First-principles data

Formula	Space group	Case	Method	Result
Zr2TiCN2	P3m1	-	r2SCAN	lattice parameter a 3.207 Å; cell parameter along the c axis 7.782 Å
Ga2Te3	I41md	As substituting for Te (2-fold site), 1 in 18	HSE06	lattice parameter a 7.727 Å; cell parameter along the c axis 12.04 Å; doped-site bond distance d_avg, averaged over the 2 nearest neighbours 2.460 Å; change in average atomic volume -0.453 %